Simulation summary

- Ta2MnRu [P4/mmm]: r²SCAN (remark: doubtful: it includes the strain energy of another functional's geometry) formation energy -0.3 eV/atom
- C40 TiSi2 [P6222], (0001) surface, 8.7 Å film: LDA work function 4.1 eV; vs observed: TiSi2 (Fddd): work function = 3.95 eV
- TiFe3Al2 [P4/mmm]: PET-OMat-S (machine-learned potential) (remark: without LO-TO splitting) maximum zone-center phonon frequency (no LO-TO splitting) 337 cm⁻¹
- Mg₈PSe₇ [Cm, monoclinic], far configuration: r2SCAN+D3(BJ) calculated largest gap near EF 1.991 eV, calculated energy gap between occupied and unoccupied states 0.849 eV
- V6RhCu [Pm-3], neutral C interstitial, 32-atom cell, from the pure elements: r²SCAN E_f 1.1 eV
- SrAuAs(112̄0) surface [P6̄m2, hexagonal], 4.4 Å slab: WC conduction band minimum below the vacuum level 2.5 eV
- K₂NiF₄(001) surface [I4/mmm, tetragonal], 6.5 Å slab: r2SCAN+rVV10 (remark: not the ground state) IP 4.3 eV
- Ir4Co [I4/m], (110) surface, 4.2 Å film: HSE06 near-Fermi-level density of states (DOS, window half-width ≈ 0.2 eV) 0.499 states/eV per atom, degree of spin polarisation around EF 2.03 %, largest atomic spin magnetic moment 2.434 μB
- Y₂Ni₄AuAs₃ [P4̄m2, tetragonal], neutral Y-site vacancy, 30-site supercell: GGA-PBEsol near-Fermi-level density of states (DOS, window half-width ≈ 0.4 eV) 0.638 states/eV per atom
- Ta₂Se [P4/nmm, tetragonal]: GGA-PBEsol near-Fermi-level density of states (DOS, window half-width ≈ 0.4 eV) 0.603 states/eV per atom
- CoAl [P3m1], (11-20) surface, 6.7 Å film: HSE06 near-Fermi-level density of states (DOS, window half-width ≈ 0.2 eV) 0.225 states/eV per atom, degree of spin polarisation around EF 15.99 %, largest atomic spin magnetic moment 2.119 μB
- kyanite (Al₂SiO₅), Li substitutional on Si (site 2 of 2), sublattice concentration 1/8: GGA-PBEsol (remark: doubtful: the cell isn't fully relaxed) total spin moment ms of the cell 3 μB, largest atomic spin magnetic moment 0.565 μB
- ordered Ag₃In₀.₅Al₀.₅ [P4/mmm, tetragonal], Cd substitutional on Ag (next to 8 Ag, 2 Al and 2 In), sublattice concentration 1/24: r²SCAN near-Fermi-level density of states (DOS, window half-width ≈ 0.4 eV) 0.277 states/eV per atom
- Pb2SnSeTe2 [P1], neutral Sn-on-Te antisite (site 1 of 4), 24-atom cell, from the pure elements: HSE06 (remark: doubtful: it includes the strain energy of another functional's geometry) E_f 1.9 eV
- Sc₄HfAl₂ [R3̄m, rhombohedral]: PET-OMAD-S (machine-learned potential) elastic stiffness coefficient c44 38.48 GPa, Poisson's ratio (Voigt–Reuss–Hill average) 0.288, polycrystalline P-wave velocity 5.024 km s⁻¹, aggregate shear-wave velocity VS 2.743 km s⁻¹, elastic-constant Debye temperature TD 333.4 K
- IrPTe [Pmn2₁, orthorhombic]: GGA-PBEsol ε(0) 23
- scheelite-type CaMoO₄ [I4₁/a, tetragonal], Co substitutional on Ca, dopant: Co, 10%: GGA-PBEsol total spin moment ms of the cell 3 μB, largest atomic spin magnetic moment 2.521 μB
- Zn₁₂Si₅GeO₂₄ [P1, triclinic]: rigid-ion Morse (force field) atomic volume 13 Å³/atom
- Ti₆Co₅Cu(001) surface [Immm, orthorhombic], 6.3 Å slab: EAM (force field) E_surf 1.7 J m-2
- Cu2In [Fd-3m]: r²SCAN lattice parameter a 7.055 angstrom
- Ba₂CdP₂(100) surface [Cmc2₁, orthorhombic], 8.9 Å slab: optPBE-vdW conduction band minimum below the vacuum level 2.9 eV
- InAl₆P₇ [I4̄m2, tetragonal], Si substitutional on P (site 1 of 4), sublattice concentration 1/14: r²SCAN lattice parameter a 3.903 angstrom, unit-cell parameter c 39.41 angstrom, average distance from the impurity site to the 4 nearest atoms 2.452 angstrom, lattice volume change on a per-atom basis 1.024 %
- CsSiTe₃ [Cc, monoclinic], Bi substitutional on Si (site 1 of 2), sublattice concentration 1/8: HSE06 calculated largest gap near EF 0.761 eV, calculated energy gap between occupied and unoccupied states 0.000 eV
- IrSnSe [P21/c], In substituting for Sn, 1 in 12: HSE06 calculated largest gap near EF 0.803 eV, calculated energy gap between occupied and unoccupied states 0.000 eV
- TiMo₃Se₈ [P6̄m2, hexagonal]: r2SCAN+D3(BJ) lattice parameter a 3.341 angstrom, unit-cell parameter c 25.84 angstrom
- TlAlF₄ [C2/c, monoclinic], neutral F-site vacancy (2-fold site), 24-atom supercell, referenced to the pure elements: r2SCAN+rVV10 E_f 7.2 eV
- Na₂Li₂ZrS₂O₂ [C2/m, monoclinic]: GGA-PBEsol atomic volume 15 Å³/atom
- Au4Ag7Sb [C2/m], (110) surface, 11.2 Å film: HSE06 (remark: doubtful: it includes the strain energy of another functional's geometry) E_surf 0.9 J m-2
- KScSe₂(112̄0) surface [R3̄m, rhombohedral], 7.9 Å slab: LDA (remark: doubtful: it includes the strain energy of another functional's geometry) E_surf 0.6 J m-2
- Y₃Sc₄InN₈ [P4̄m2, tetragonal], neutral Sc-site vacancy (site 1 of 3), 32-site supercell: r²SCAN (remark: doubtful: the moment doesn't fit the electron count, so bands are partly filled on this k-mesh) calculated largest gap near EF 0.904 eV, calculated energy gap between occupied and unoccupied states 0.000 eV
- Zn2Si2P3As [C2], Se substituting for As, 1 in 4: r²SCAN lattice parameter a 11.84 angstrom, unit-cell parameter b 5.411 angstrom, unit-cell parameter c 5.459 angstrom, average distance from the impurity site to the 4 nearest atoms 2.502 angstrom, lattice volume change on a per-atom basis 0.126 %
- TaRuRh₂ [P4/mmm, tetragonal], Ir substitutional on Ru, sublattice concentration 1/8: r²SCAN near-Fermi-level density of states (DOS, window half-width ≈ 0.4 eV) 0.694 states/eV per atom